rubidium chromium chloride (Rb₂CrCl₄) [No. 14] / r²SCAN+U+rVV10 / ΔH_f: -1.86 eV/atom
LaY2In3 [P-3m1] / GGA-PBE / ΔH_f: -0.50 eV/atom
Al(OH)F2 [I41/amd] / r²SCAN+rVV10 / ΔH_f: -2.96 eV/atom
Lu6AgC2Bi [Fm-3m] / r²SCAN / ΔH_f: -0.58 eV/atom
cadmium manganese bromide (CdMnBr₄) [No. 166] / r²SCAN+rVV10 / ΔH_f: -1.13 eV/atom
CsHg₂I₄Br [No. 23], without spin polarization / r²SCAN / ΔH_f: -0.72 eV/atom
P₁₄Se₆ [No. 1] / r²SCAN+D4 / ΔH_f: -0.02 eV/atom
CoVO(AsO₄) [No. 15] / r²SCAN / ΔH_f: -1.72 eV/atom
Th2Ta2Fe15 [R-3m] / r²SCAN / ΔH_f: 0.02 eV/atom
Tl₃Fe₃O₂Cl₈ [No. 42] / r²SCAN+U+rVV10 / ΔH_f: -1.19 eV/atom
Mn₂Pt₃(CN)₆ [No. 12] / r²SCAN / ΔH_f: 0.05 eV/atom
Li2NiF4 [P1] / HSE / ΔH_f: -2.79 eV/atom
titanium niobium carbide (Ti₂NbC) [No. 194] / r²SCAN / ΔH_f: -0.45 eV/atom
cadmium iron sulfide (CdFeS₂) [No. 122] / r²SCAN+rVV10 / ΔH_f: -0.60 eV/atom
MgNi5 [F-43m] / r²SCAN / ΔH_f: 0.04 eV/atom
ZnIn2S4 [Imma] / r²SCAN+rVV10 / ΔH_f: -0.77 eV/atom